Simulation summary

Compound & System & Functional & Remark & E$_a$ from the adsorbed reactant [eV] \\
\hline
surface reaction Ru(CO)$_5$(ads) → Ru(CO)$_4$(ads) + CO(ads) on Ru(0001) at an initial CO coverage of 3.8 nm⁻² & 1.59 nm² surface supercell & rev-vdW-DF2 & this method missed its lab check on clean surfaces' barriers; a ligand is bound by another atom than usual; it may split as it lands; the saddle is mainly another motion than the bond's breaking & 0.04 \\
splitting of CHCHCHCHCCHCH* into co-products CHCHCCHCH* and C$_2$H$_2$* on the (100) face of rhodium & - & rev-vdW-DF2 & this method missed its lab check & 0.88 \\